When the In–O bond-breaking reaction between the In silicate model cluster [In(OH)3-OSi(OH)3]⁻ and HF2⁻ in aqueous medium (3 further explicit waters, etchant at 1 mol/L, a path on which the metal first binds the new group) is calculated with ωB97M-V/C-PCM//B3LYP-D4 (remark: this method missed its lab check; continuum solvation is poor at so high a charge; includes the metal's uptake of water; the metal may hold too few waters; forms with a further bridge, which can be much lower, were left out), the Gibbs energy of the reactant complex relative to the separated reactants (25 °C) is -20.4 kJ/mol, the Gibbs energy of the first transition state relative to the separated reactants (In-F forms, 25 °C) is 3.6 kJ/mol, the Gibbs energy of the first intermediate relative to the separated reactants (with the bond whole and a new group other than water on the metal, 25 °C) is -33.7 kJ/mol and the Gibbs energy of the third transition state relative to the separated reactants (In-O breaks and 2 H transfers, 25 °C) is -12.9 kJ/mol.

We ran r2SCAN-D4/SMD//B3LYP-D4 on B–O bond cleavage in B(OH)2-OSi(OH)3 (a borosilicate glass cluster model) by OH⁻ in aqueous solution (2 further explicit waters, etchant at 1 mol/L, associative path) (remark: this method missed its lab check) and found that its Gibbs energy of the reactant complex relative to the separated reactants (25 °C) is -42.6 kJ/mol, its Gibbs energy of the first transition state relative to the separated reactants (B-O forms, 25 °C) is 2.0 kJ/mol, its Gibbs energy of the first intermediate relative to the separated reactants (adduct, 25 °C) is -0.4 kJ/mol, its Gibbs energy of the second intermediate relative to the separated reactants (adduct, 25 °C) is -40.9 kJ/mol, its Gibbs energy of the third transition state relative to the separated reactants (B-O breaks, 25 °C) is 6.1 kJ/mol and its Gibbs energy of the product complex relative to the separated reactants (25 °C) is -38.7 kJ/mol.

When HF attack on a SiF3-N(CH3)SiH3 cluster representing SiCN with Si–N bond rupture in aqueous medium (3 further explicit waters, etchant at 1 mol/L, associative path) is calculated with DLPNO-CCSD(T)/CBS//B3LYP-D4 plus ωB97M-V/SMD solvation (remark: this method missed its lab check), the Gibbs energy of the reactant complex relative to the separated reactants (25 °C) is 34.2 kJ/mol, the Gibbs energy of the first transition state relative to the separated reactants (Si-F forms and H transfer, 25 °C) is 44.0 kJ/mol, the Gibbs energy of the first intermediate relative to the separated reactants (adduct, 25 °C) is 20.3 kJ/mol, the Gibbs energy of the second intermediate relative to the separated reactants (adduct, 25 °C) is -26.7 kJ/mol, the Gibbs energy of the third transition state relative to the separated reactants (Si-O forms, 25 °C) is -13.3 kJ/mol and the Gibbs energy of the third intermediate relative to the separated reactants (adduct, 25 °C) is -47.0 kJ/mol.

When the aqueous cleavage of the Si-O bond of Si(OSiH3)(OH)2-OH (a cluster model of SiO2) by H2PO4⁻ (3 further explicit waters, etchant at 1 mol/L, associative path) is calculated with r2SCAN-D4/SMD//B3LYP-D4 (remark: this method missed its lab check), the Gibbs energy of the reactant complex relative to the separated reactants (25 °C) is -0.9 kJ/mol, the Gibbs energy of the first transition state relative to the separated reactants (Si-O forms, 25 °C) is 38.2 kJ/mol, the Gibbs energy of the first intermediate relative to the separated reactants (adduct, 25 °C) is 27.0 kJ/mol, the Gibbs energy of the second transition state relative to the separated reactants (H transfer, 25 °C) is 37.6 kJ/mol, the Gibbs energy of the second intermediate relative to the separated reactants (adduct, 25 °C) is 38.1 kJ/mol and the Gibbs energy of the third transition state relative to the separated reactants (Si-O breaks, 25 °C) is 44.6 kJ/mol.

We ran PBE0-D3(BJ)/SMD//B3LYP-D4 on the aqueous cleavage of the In-As bond of In(OH)2(H2O)-AsH2 (a cluster model of InAs) by water (no further explicit waters, etchant at 1 mol/L, hydrolysis) (remark: this method missed its lab check; includes the metal's uptake of water; the metal may hold too few waters) and found that its Gibbs energy of the reactant complex relative to the separated reactants (25 °C) is -0.2 kJ/mol, its Gibbs energy of the first transition state relative to the separated reactants (2 H transfers, 25 °C) is 101.6 kJ/mol, its Gibbs energy of the intermediate relative to the separated reactants (with the bond whole and no new group other than water on the metal, 25 °C) is 59.4 kJ/mol and its Gibbs energy of the product complex relative to the separated reactants (25 °C) is 72.2 kJ/mol.

When H3PO4 attack on a Ga(OH)2(H2O)-NH2 cluster representing GaN with Ga–N bond rupture in aqueous medium (3 further explicit waters, etchant at 1 mol/L, a path on which the metal first binds the new group) is calculated with LC-ωPBE-D3(BJ)/SMD//B3LYP-D4 (remark: this method missed its lab check; includes the metal's uptake of water; the metal may hold too few waters), the Gibbs energy of the reactant complex relative to the separated reactants (25 °C) is -1.7 kJ/mol and the Gibbs energy of the first transition state relative to the separated reactants (Ga-O forms, 25 °C) is 13.7 kJ/mol.

When the oxidative reaction between the HO2⁻ ion and the Si–H bond of Si(SiH3)3–H (a molecular model of silicon) in aqueous medium (6 further explicit waters, etchant at 1 mol/L, one-step oxidation) is calculated with LC-ωPBE-D3(BJ)/SMD//B3LYP-D4 (remark: this method missed its lab check), the Gibbs energy of the reactant complex relative to the separated reactants (25 °C) is 15.7 kJ/mol, the Gibbs energy of the transition state relative to the separated reactants (Si-O forms, H-O forms, Si-H breaks and O-O breaks, 25 °C) is 131.9 kJ/mol and the Gibbs energy of the product complex relative to the separated reactants (25 °C) is -395.4 kJ/mol.

When the aqueous reaction Si(NHSiH3)(OH)2-NHSiH3 + H3PO4 + H3O⁺ (Si–N cleavage, silicon nitride cluster model) (3 further explicit waters, etchant at 1 mol/L, its parts already together, associative path) is calculated with ωB97M-V/C-PCM//B3LYP-D4 (remark: this method missed its lab check), the Gibbs energy of the reactant complex relative to the separated reactants (25 °C) is 21.2 kJ/mol, the Gibbs energy of the first transition state relative to the separated reactants (Si-O forms, 25 °C) is 24.7 kJ/mol, the Gibbs energy of the first intermediate relative to the separated reactants (adduct, 25 °C) is 6.2 kJ/mol, the Gibbs energy of the second intermediate relative to the separated reactants (adduct, 25 °C) is 2.7 kJ/mol, the Gibbs energy of the second transition state relative to the separated reactants (Si-N breaks, 25 °C) is 21.0 kJ/mol and the Gibbs energy of the product complex relative to the separated reactants (25 °C) is -45.9 kJ/mol.

We ran ωB97M-V/C-PCM//B3LYP-D4 on the oxidation of the In–N bond in the InN cluster model InCl2(H2O)-NH2 by Br2 in aqueous solution (3 further explicit waters, etchant at 1 mol/L, multistep oxidation) (remark: this method missed its lab check; includes the metal's uptake of water; the metal may hold too few waters) and found that its Gibbs energy of the reactant complex relative to the separated reactants (25 °C) is -6.9 kJ/mol, its Gibbs energy of the first intermediate relative to the separated reactants (with the bond whole and no new group other than water on the metal, 25 °C) is -16.8 kJ/mol, its Gibbs energy of the second intermediate relative to the separated reactants (with the bond whole and no new group other than water on the metal after the oxidant has split, 25 °C) is -36.5 kJ/mol, its Gibbs energy of the third transition state relative to the separated reactants (In-Br forms, 25 °C) is -7.8 kJ/mol, its Gibbs energy of the third intermediate relative to the separated reactants (with the bond whole and a new group other than water on the metal after the oxidant has split, 25 °C) is -51.8 kJ/mol and its Gibbs energy of the fourth transition state relative to the separated reactants (In-N breaks, 25 °C) is -14.5 kJ/mol.

We ran r2SCAN-D4/SMD//B3LYP-D4 on the Si–N bond-breaking reaction of the SiCN model cluster Si(CH3)(OH)2-NHSiH3 with HF and HCl in water (3 further explicit waters, etchant at 1 mol/L, its parts already together, associative path) (remark: this method missed its lab check) and found that its Gibbs energy of the reactant complex relative to the separated reactants (25 °C) is -0.1 kJ/mol, its Gibbs energy of the first transition state relative to the separated reactants (Si-F forms and H transfer, 25 °C) is 24.1 kJ/mol, its Gibbs energy of the intermediate relative to the separated reactants (adduct, 25 °C) is -10.4 kJ/mol and its Gibbs energy of the product complex relative to the separated reactants (25 °C) is -76.3 kJ/mol.

We ran LC-ωPBE-D3(BJ)/SMD//B3LYP-D4 on reaction of aqueous F⁻ with the B(NH2)2–NHB(NH2)2 cluster (BN model) breaking the B–N bond (3 further explicit waters, etchant at 1 mol/L, associative path) (remark: this method missed its lab check) and found that its Gibbs energy of the reactant complex relative to the separated reactants (25 °C) is 37.3 kJ/mol, its Gibbs energy of the first transition state relative to the separated reactants (B-F forms, 25 °C) is 105.8 kJ/mol, its Gibbs energy of the first intermediate relative to the separated reactants (adduct, 25 °C) is 86.4 kJ/mol, its Gibbs energy of the second transition state relative to the separated reactants (H transfer, 25 °C) is 102.2 kJ/mol, its Gibbs energy of the second intermediate relative to the separated reactants (adduct, 25 °C) is 103.8 kJ/mol and its Gibbs energy of the third transition state relative to the separated reactants (B-N breaks, 25 °C) is 127.2 kJ/mol.

We ran LC-ωPBE-D3(BJ)/SMD//B3LYP-D4 on the aqueous oxidation of the Si-H bond of Si(SiH3)(OH)2-H (a cluster model of silicon) by ClO⁻ (3 further explicit waters, etchant at 1 mol/L, multistep oxidation) (remark: this method missed its lab check) and found that its Gibbs energy of the reactant complex relative to the separated reactants (25 °C) is 15.5 kJ/mol, its Gibbs energy of the first transition state relative to the separated reactants (Si-O forms, 25 °C) is 38.3 kJ/mol, its Gibbs energy of the intermediate relative to the separated reactants (adduct, 25 °C) is 35.6 kJ/mol, its Gibbs energy of the second transition state relative to the separated reactants (H-O forms, Si-H breaks and O-Cl breaks, 25 °C) is 89.3 kJ/mol and its Gibbs energy of the product complex relative to the separated reactants (25 °C) is -419.3 kJ/mol.

When the aqueous-phase reaction of H2O with GeH2(GeH3)-GeH3 (Ge cluster model) that breaks the Ge-Ge bond (1 further explicit water, in pure water, direct path with no adduct) is calculated with LC-ωPBE-D3(BJ)/SMD//B3LYP-D4 (remark: this method missed its lab check), the Gibbs energy of the reactant complex relative to the separated reactants (25 °C) is 18.6 kJ/mol, the Gibbs energy of the transition state relative to the separated reactants (Ge-O forms, Ge-Ge breaks and H transfer, 25 °C) is 209.0 kJ/mol and the Gibbs energy of the product complex relative to the separated reactants (25 °C) is 38.5 kJ/mol.

When HCl attack on an Y(OH)F(H2O)-OY(OH)2(H2O) cluster representing Y2O3 with Y–O bond rupture in aqueous medium (3 further explicit waters, etchant at 1 mol/L, its parts already together, a path on which the metal first binds the new group) is calculated with ωB97M-V/C-PCM//B3LYP-D4 (remark: this method missed its lab check; includes the metal's uptake of water; the metal may hold too few waters; forms with a further bridge, which can be much lower, were left out), the Gibbs energy of the reactant complex relative to the separated reactants (25 °C) is -194.0 kJ/mol, the Gibbs energy of the first transition state relative to the separated reactants (Y-Cl forms, 25 °C) is -178.3 kJ/mol, the Gibbs energy of the second transition state relative to the separated reactants (Y-O breaks, 25 °C) is -148.2 kJ/mol and the Gibbs energy of the product complex relative to the separated reactants (25 °C) is -171.0 kJ/mol.

When the wet-etch step in which aqueous OH⁻ breaks the Si-O bond of the SiO2 cluster model Si(OSiH3)(OH)2-OSiH3 (2 further explicit waters, etchant at 1 mol/L, associative path) is calculated with DLPNO-CCSD(T)/CBS//B3LYP-D4 plus ωB97M-V/SMD solvation (remark: this method missed its lab check), the Gibbs energy of the reactant complex relative to the separated reactants (25 °C) is -26.0 kJ/mol, the Gibbs energy of the first transition state relative to the separated reactants (Si-O forms and H transfer, 25 °C) is 32.1 kJ/mol, the Gibbs energy of the intermediate relative to the separated reactants (adduct, 25 °C) is -10.6 kJ/mol, the Gibbs energy of the second transition state relative to the separated reactants (Si-O breaks, 25 °C) is 21.2 kJ/mol and the Gibbs energy of the product complex relative to the separated reactants (25 °C) is -22.4 kJ/mol.

We ran r2SCAN-D4/SMD//B3LYP-D4 on the aqueous cleavage of the Si-O bond of Si(OH)3-OB(OH)2 (a cluster model of borosilicate glass) by HO2⁻ (keeping its O-O bond) (3 further explicit waters, etchant at 1 mol/L, associative path) (remark: this method missed its lab check) and found that its Gibbs energy of the reactant complex relative to the separated reactants (25 °C) is -27.9 kJ/mol, its Gibbs energy of the first transition state relative to the separated reactants (Si-O forms, 25 °C) is 7.3 kJ/mol, its Gibbs energy of the intermediate relative to the separated reactants (adduct, 25 °C) is -7.4 kJ/mol, its Gibbs energy of the second transition state relative to the separated reactants (Si-O breaks and H transfer, 25 °C) is 29.1 kJ/mol and its Gibbs energy of the product complex relative to the separated reactants (25 °C) is -7.5 kJ/mol.

We ran ωB97M-V/SMD//B3LYP-D4 on the reaction in water of the H2PO4⁻ anion with the silicon nitride model compound Si(NH2)(OH)2-NHSiH3 to break the Si–N bond (3 further explicit waters, etchant at 1 mol/L, associative path) (remark: this method missed its lab check) and found that its Gibbs energy of the reactant complex relative to the separated reactants (25 °C) is 4.3 kJ/mol, its Gibbs energy of the first transition state relative to the separated reactants (Si-O forms, 25 °C) is 22.3 kJ/mol, its Gibbs energy of the first intermediate relative to the separated reactants (adduct, 25 °C) is -29.8 kJ/mol, its Gibbs energy of the second transition state relative to the separated reactants (H transfer, 25 °C) is 5.3 kJ/mol, its Gibbs energy of the second intermediate relative to the separated reactants (adduct, 25 °C) is -3.3 kJ/mol and its Gibbs energy of the third transition state relative to the separated reactants (Si-N breaks, 25 °C) is 9.3 kJ/mol.

We ran ωB97M-V/C-PCM//B3LYP-D4 on the aqueous cleavage of the Si-O bond of Si(OSiH3)F2-OSiH3 (a cluster model of SiO2) by HF2⁻ (1 further explicit water, etchant at 1 mol/L, associative path) (remark: this method missed its lab check; with so few waters the separated reactants lie too high, so the etchant seems too reactive) and found that its Gibbs energy of the reactant complex relative to the separated reactants (25 °C) is 21.4 kJ/mol, its Gibbs energy of the first transition state relative to the separated reactants (Si-F forms, 25 °C) is 21.6 kJ/mol, its Gibbs energy of the first intermediate relative to the separated reactants (adduct, 25 °C) is -0.2 kJ/mol, its Gibbs energy of the second transition state relative to the separated reactants (Si-O forms, 25 °C) is 24.0 kJ/mol, its Gibbs energy of the second intermediate relative to the separated reactants (adduct, 25 °C) is 23.2 kJ/mol and its Gibbs energy of the third transition state relative to the separated reactants (Si-O breaks and 2 H transfers, 25 °C) is 38.1 kJ/mol.

We ran PBE0-D3(BJ)/SMD//B3LYP-D4 on the Si-Si bond oxidation of SiH3-SiH3 (silicon cluster model) by HO2⁻ in aqueous solution (6 further explicit waters, etchant at 1 mol/L, multistep oxidation) (remark: this method missed its lab check) and found that its Gibbs energy of the reactant complex relative to the separated reactants (25 °C) is 20.6 kJ/mol, its Gibbs energy of the first transition state relative to the separated reactants (Si-O forms, 25 °C) is 41.0 kJ/mol, its Gibbs energy of the intermediate relative to the separated reactants (with the bond whole, 25 °C) is 31.7 kJ/mol, its Gibbs energy of the second transition state relative to the separated reactants (Si-O forms, Si-Si breaks and O-O breaks, 25 °C) is 57.4 kJ/mol and its Gibbs energy of the product complex relative to the separated reactants (25 °C) is -476.1 kJ/mol.

When F⁻ attack on a Ti(OH)3-OTi(OH)3 cluster representing TiO2 with Ti–O bond rupture in aqueous medium (1 further explicit water, etchant at 1 mol/L, a path on which the metal first binds the new group) is calculated with r2SCAN-D4/SMD//B3LYP-D4 (remark: this method missed its lab check; includes the metal's uptake of water; the metal may hold too few waters; with so few waters the separated reactants lie too high, so the etchant seems too reactive; forms with a further bridge, which can be much lower, were left out), the Gibbs energy of the reactant complex relative to the separated reactants (25 °C) is -45.2 kJ/mol, the Gibbs energy of the first transition state relative to the separated reactants (Ti-F forms, 25 °C) is -26.2 kJ/mol, the Gibbs energy of the intermediate relative to the separated reactants (with the bond whole and a new group other than water on the metal, 25 °C) is -59.3 kJ/mol, the Gibbs energy of the second transition state relative to the separated reactants (Ti-O breaks, 25 °C) is -17.4 kJ/mol and the Gibbs energy of the product complex relative to the separated reactants (25 °C) is -29.1 kJ/mol.

When aqueous Si–C bond cleavage in the low-k SiCOH model cluster Si(OSiH3)2(OH)–CH3 by H2O with the assistance of ethylenediamine (3 further explicit waters, etchant at 1 mol/L, associative path) is calculated with ωB97M-V/SMD//B3LYP-D4 (remark: this method missed its lab check), the Gibbs energy of the reactant complex relative to the separated reactants (25 °C) is 12.6 kJ/mol, the Gibbs energy of the first transition state relative to the separated reactants (Si-O forms and H transfer, 25 °C) is 56.9 kJ/mol, the Gibbs energy of the intermediate relative to the separated reactants (adduct, 25 °C) is 45.3 kJ/mol, the Gibbs energy of the second transition state relative to the separated reactants (Si-C breaks and H transfer, 25 °C) is 153.0 kJ/mol and the Gibbs energy of the product complex relative to the separated reactants (25 °C) is -86.2 kJ/mol.

When Ge-Si bond oxidation by H2O2 + NH3 in water (SiGe, cluster model GeH3-SiH3) (3 further explicit waters, etchant at 1 mol/L, its parts already together, multistep oxidation) is calculated with PBE0-D3(BJ)/SMD//B3LYP-D4 (remark: this method missed its lab check), the Gibbs energy of the reactant complex relative to the separated reactants (25 °C) is 27.3 kJ/mol, the Gibbs energy of the first transition state relative to the separated reactants (Si-O forms, 25 °C) is 60.0 kJ/mol, the Gibbs energy of the intermediate relative to the separated reactants (with the bond whole, 25 °C) is 55.8 kJ/mol, the Gibbs energy of the second transition state relative to the separated reactants (Ge-O forms, Ge-Si breaks, O-O breaks and H transfer, 25 °C) is 73.8 kJ/mol and the Gibbs energy of the product complex relative to the separated reactants (25 °C) is -384.5 kJ/mol.

We ran ωB97M-V/SMD//B3LYP-D4 on the reaction of H3O⁺(aq) with the low-k SiOCH model cluster Si(CH3)(OH)2-CH3 that hydrolyzes the Si–C bond (3 further explicit waters, etchant at 1 mol/L, dissociative path) (remark: this method missed its lab check; probably too high, as the hydronium must stay beside the bond) and found that its Gibbs energy of the reactant complex relative to the separated reactants (25 °C) is 29.6 kJ/mol, its Gibbs energy of the first transition state relative to the separated reactants (Si-C breaks and H transfer, 25 °C) is 161.9 kJ/mol, its Gibbs energy of the intermediate relative to the separated reactants (with the bond broken and nothing in its place, 25 °C) is 108.4 kJ/mol and its Gibbs energy of the product complex relative to the separated reactants (25 °C) is -52.4 kJ/mol.

We ran ωB97M-V/SMD//B3LYP-D4 on HCl attack on an In(OH)2(H2O)-NH2 cluster representing InN with In–N bond rupture in aqueous medium (3 further explicit waters, etchant at 1 mol/L, its parts already together, a path on which the metal first binds the new group) (remark: this method missed its lab check; includes the metal's uptake of water; the metal may hold too few waters) and found that its Gibbs energy of the reactant complex relative to the separated reactants (25 °C) is -63.5 kJ/mol, its Gibbs energy of the first transition state relative to the separated reactants (In-Cl forms, 25 °C) is -46.2 kJ/mol, its Gibbs energy of the intermediate relative to the separated reactants (with the bond whole and a new group other than water on the metal, 25 °C) is -83.4 kJ/mol, its Gibbs energy of the second transition state relative to the separated reactants (In-N breaks, 25 °C) is -33.4 kJ/mol and its Gibbs energy of the product complex relative to the separated reactants (25 °C) is -57.6 kJ/mol.